Compound & Space group & System & Method & Remark & Result \\
\hline
(02-21) twin boundary in corundum Al2O3 & - & - & HSE06 & from thin grains and few k-points, so it can be tenths of an eV off & computed band gap E_g 6.89 eV; position of the highest occupied level relative to the bulk valence band edge 0.26 eV; lowest unoccupied state relative to the bulk CB minimum -0.99 eV \\
Σ37 (743)[-111] symmetric tilt grain boundary in diamond-cubic Si & - & - & HSE06 & from thin grains and few k-points, so it can be tenths of an eV off; may depend on the cell's size & computed band gap E_g 1.40 eV; position of the highest occupied level relative to the bulk valence band edge -0.10 eV; lowest unoccupied state relative to the bulk CB minimum 0.16 eV \\
CeO2 & Fm-3m, #225 & fluorite-type structure, in shear on (111) along [11-2], other stresses relaxed & r2SCAN & on a k-mesh that may miss the band edges; past the first instability in r2SCAN & computed energy gap E_g at a shearing strain of 21% 1.92 eV; computed energy gap E_g at a shearing strain of 24.5% 1.87 eV; computed energy gap E_g at a shearing strain of 28% 1.85 eV; computed energy gap E_g at a shearing strain of 31.5% 1.86 eV; computed energy gap E_g at a shearing strain of 35% 1.95 eV \\
LiNbO3 & R3c, #161 & LiNbO3-type structure, in shear on (01-12) along [0-111], other stresses relaxed & HSE06 on r2SCAN geometries & on a coarse k-mesh that may miss the band edges & energy gap E_g at the strain of maximum r2SCAN stress 4.82 eV \\
Ge & Fd-3m, #227 & in uniaxial strain normal to (100), lateral lattice held & HSE06 on r2SCAN geometries & on a coarse k-mesh that may miss the band edges & energy gap E_g at the strain of maximum r2SCAN stress 0.00 eV \\
AlN & P63mc, #186 & ordered substitutional alloy with Y occupying 1/6 of the Al sites, wurtzite structure, neutral Al5YN6 cell of symmetry P31m, in shear on (10-10) along [-12-10], other stresses relaxed & HSE06 on r2SCAN geometries & on a coarse k-mesh that may miss the band edges & E_g at the highest stress reached in r2SCAN (highest filled to lowest empty state, 0 if the impurity supplies carriers) 4.04 eV \\
HfO2 & P21/c, #14 & (001) cleavage, baddeleyite structure, axes a < b < c, β = 100°, cut between atomic planes 0.21 Å apart, with O outermost on both sides & r2SCAN & on a k-mesh that may miss the band edges & computed E_g (rigid opening δ = 1.05 Å) 3.61 eV; computed E_g (rigid opening δ = 1.4 Å) 3.37 eV; computed E_g (rigid opening δ = 1.9 Å) 3.19 eV; computed E_g (rigid opening δ = 2.6 Å) 3.09 eV; computed E_g (rigid opening δ = 3.6 Å) 3.08 eV \\
Σ75 (7-51)[11-2] symmetric tilt grain boundary in rock-salt MgO & - & - & HSE06 & from thin grains and few k-points, so it can be tenths of an eV off; the two grains' band edges are offset, which narrows the gap & computed band gap E_g 5.22 eV; position of the highest occupied level relative to the bulk valence band edge 0.29 eV; lowest unoccupied state relative to the bulk CB minimum -0.95 eV \\
GaAs & F-43m & under a constant hydrostatic tension of 2 GPa, in tension along [111], other stresses relaxed, stress and strain counted from the hydrostatic state & HSE06 on r2SCAN geometries & on a coarse k-mesh that may miss the band edges & energy gap E_g at the strain of maximum r2SCAN stress 0.22 eV \\
GaN & P63mc & wurtzite structure, in shear on (10-11) along [-12-10], other stresses relaxed & HSE06 on r2SCAN geometries & on a coarse k-mesh that may miss the band edges & energy gap E_g at the strain of maximum r2SCAN stress 2.02 eV \\
Si3N4 & P63/m & cleavage on the (11-20) plane, β-Si3N4-type structure, a cut that shares one atomic plane's atoms between the two sides, with N outermost on both sides & r2SCAN & this cut was chosen for its relaxed work, and a flat one may break fewer bonds; on a k-mesh that may miss the band edges & computed E_g (rigid opening δ = 1.4 Å) 0.14 eV; computed E_g (rigid opening δ = 1.9 Å) 0.04 eV; computed E_g (rigid opening δ = 2.6 Å) 0.00 eV; computed E_g (rigid opening δ = 3.6 Å) 0.00 eV \\
InP & F-43m & ordered alloy with Ga on 1 of 8 In sites, neutral In7GaP8 cell of symmetry F-43m, in shear on (111) along [11-2], other stresses relaxed & r2SCAN & on a k-mesh that may miss the band edges & computed band gap at 17.5% shear strain (highest occupied to lowest unoccupied level, zero if the dopant adds carriers) 0.52 eV; computed band gap at 21% shear strain (highest occupied to lowest unoccupied level, zero if the dopant adds carriers) 0.44 eV; computed band gap at 24.5% shear strain (highest occupied to lowest unoccupied level, zero if the dopant adds carriers) 0.38 eV; computed band gap at 28% shear strain (highest occupied to lowest unoccupied level, zero if the dopant adds carriers) 0.30 eV; computed band gap at 31.5% shear strain (highest occupied to lowest unoccupied level, zero if the dopant adds carriers) 0.14 eV; computed band gap at 35% shear strain (highest occupied to lowest unoccupied level, zero if the dopant adds carriers) 0.00 eV \\
SiC & P63mc, #186 & (0001) cleavage through a layer of interstitial H, 4H polytype, 12.2 H per nm² or 1 per primitive cell of the plane, neutral cell, cut between atomic planes 1.89 Å apart, with Si outermost on one side and C on the other & r2SCAN & may depend on the slab's thickness; the guests by themselves already part the crystal; on a k-mesh that may miss the band edges & computed band gap at large rigid separation 1.02 eV \\
C & Fd-3m, #227 & under a constant hydrostatic pressure of 8 GPa, in tension along [100], other stresses relaxed, stress and strain counted from the hydrostatic state & r2SCAN & on a k-mesh that may miss the band edges & computed energy gap E_g at tensile strain ε = 27.5% 1.12 eV; computed energy gap E_g at tensile strain ε = 30% 0.93 eV; computed energy gap E_g at tensile strain ε = 32.5% 0.69 eV; computed energy gap E_g at tensile strain ε = 35% 0.29 eV; computed energy gap E_g at tensile strain ε = 37.5% 0.00 eV; computed energy gap E_g at tensile strain ε = 40% 0.00 eV \\
SiO2 & P3121, #152 & α-quartz structure, in compression along [2-1-10], other stresses relaxed & r2SCAN & on a k-mesh that may miss the band edges & computed E_g under 0% compression 6.62 eV; computed E_g under 0.8% compression 6.64 eV; computed E_g under 2% compression 6.67 eV; computed E_g under 4% compression 6.70 eV; computed E_g under 6% compression 6.72 eV; computed E_g under 8% compression 6.74 eV \\
PbTe & Fm-3m, #225 & (110) cleavage, cut between atomic planes 2.31 Å apart, with Pb and Te outermost on both sides & r2SCAN & on a k-mesh that may miss the band edges & computed E_g (rigid opening δ = 1.05 Å) 0.84 eV; computed E_g (rigid opening δ = 1.4 Å) 0.74 eV; computed E_g (rigid opening δ = 1.9 Å) 0.65 eV; computed E_g (rigid opening δ = 2.6 Å) 0.59 eV; computed E_g (rigid opening δ = 3.6 Å) 0.57 eV \\
free-standing monolayer 1T-ZrS2 & - & - & HSE06 & - & computed band gap, E_g 2.05 eV \\
LiTaO3 & R3c & LiNbO3-type structure, in uniaxial strain normal to (10-10), lateral lattice held & r2SCAN & on a k-mesh that may miss the band edges & computed energy gap E_g at tensile strain ε = 8.6% 3.88 eV; computed energy gap E_g at tensile strain ε = 9% 3.87 eV; computed energy gap E_g at tensile strain ε = 9.4% 3.86 eV; computed energy gap E_g at tensile strain ε = 9.8% 3.84 eV; computed energy gap E_g at tensile strain ε = 10.5% 3.83 eV; computed energy gap E_g at tensile strain ε = 12% 3.78 eV \\
the Σ17 (410)[001] symmetric tilt grain boundary in rutile SnO2 & - & - & HSE06 & from thin grains and few k-points, so it can be tenths of an eV off; the two grains' band edges are offset, which narrows the gap; a lower structure may exist; may depend on the cell's size & computed band gap E_g 2.03 eV; position of the highest occupied level relative to the bulk valence band edge 0.22 eV; lowest unoccupied state relative to the bulk CB minimum 0.03 eV \\
ZnO & P63mc, #186 & wurtzite structure, in shear on (10-11) along [-12-10], other stresses relaxed & r2SCAN & on a k-mesh that may miss the band edges & computed energy gap E_g at a shearing strain of 29.8% 1.22 eV; computed energy gap E_g at a shearing strain of 31.5% 1.31 eV \\
rutile TiO2 (101)[010] symmetric tilt grain boundary & - & - & PBEsol & from thin grains and few k-points, so it can be tenths of an eV off; may depend on the cell's size; a lower structure may exist & computed band gap E_g 1.98 eV \\
the (112) twin boundary in β-Ga2O3 & - & - & r2SCAN & from thin grains and few k-points, so it can be tenths of an eV off; the two grains' band edges are offset, which narrows the gap & computed band gap E_g 2.54 eV \\